Calculated properties

* cubic Cs₄CaSn₃Cl₁₂ (space group Im3̄m): r2SCAN+rVV10 Ca–Cl nearest-neighbor distance 2.70 Å, Sn–Cl nearest-neighbor distance 2.75 Å, Cs–Cl nearest-neighbor distance 3.88 Å
* rhombohedral K₄Ac₃NpS₈ (space group R3̄m): r2SCAN+rVV10 Np–S nearest-neighbor distance 2.88 Å, Ac–S nearest-neighbor distance 2.98 Å, K–S nearest-neighbor distance 3.23 Å